First-principles data

crystal & symmetry & system & theory & remark & result \\
\hline
delafossite RhPdO₂ & - & neutral O vacancy, 28-atom cell, from the pure elements & DFT (PBEsol) & - & E_f 2.62 eV \\
Nb₂CoSi₂ & C2/m, no. 12 & Fe substituting for Co, 1 in 6 & HSE06 hybrid DFT & doubtful: it includes the strain energy of another functional's geometry & ΔE_sub 0.99 eV \\
MgCd5Te6 & P-4m2 & neutral Mg-on-Cd antisite (site 1 of 3), 24-atom cell, from the pure elements & DFT-LDA & - & E_f -0.89 eV \\
Cs₃RbK₂Bi₂ & P3m1, no. 156 & Na substituting for Rb, 1 in 4 & DFT (PBEsol) & - & electronic density of states near the Fermi level (within about 0.4 eV) 0.760 states/eV per atom \\
TaIrRh & P6₃/mmc, no. 194 & (101̄0) face, 15.2 Å film & DFT (PBEsol) & - & surface energy 2.66 J/m² \\
Hf₃Ti₂Sb₃ & P6₃/mcm, no. 193 & Nb substituting for Ti, 12.5% Nb & r2SCAN meta-GGA & - & lattice constant a 8.228 Å; unit-cell parameter c 5.522 Å; mean dopant–neighbour distance over the 8 closest atoms 2.866 Å; change in cell volume per atom 0.343 % \\
L12 TaCo₃ & Pm3̄m, no. 221 & Sb substituting for Ta, 12.5% Sb & SOGGA & - & electronic density of states near the Fermi level (within about 0.4 eV) 1.134 states/eV per atom \\
Al4As3Sb & Cm & In substituting for Al (site 3 of 6), 1 in 24 & AM05 & doubtful: it includes the strain energy of another functional's geometry & ΔE_sub 0.21 eV \\